First-principles data

| Compound | System | Theory | Remark | A_iso(¹¹⁵In) [MHz] | Anisotropic ¹¹⁵In hyperfine interaction constant b (A∥ = a + 2b) [MHz] |
|---|---|---|---|---|---|
| cubic In₂O₃ | N on the O site next to N on the O site, charge +2, spin 1, about C2 symmetry, nucleus: In with 5 O at 2.11 to 2.20 Å and 1 N at 2.47 Å, 2.47 Å from the atom with the most spin, mean of 2 alike | r2SCAN on HSE06 geometries | the isotropic part lacks core polarization | 74.6 | 9.07 |